{"compound": "zinc tin nitride (ZnSnN₂)", "space_group": "P3m1, trigonal", "method": "DFT (PBE)", "lowest optical phonon at the zone centre (negative if imaginary) [cm⁻¹]": 90.87}
{"compound": "MoSi2-type Hf2Cu", "space_group": "I4/mmm", "system": "-0.8% biaxial strain in the (001) plane", "method": "SevenNet-l3i5 (machine-learned potential)", "lowest optical phonon at the zone centre (negative if imaginary) [cm⁻¹]": 97.23}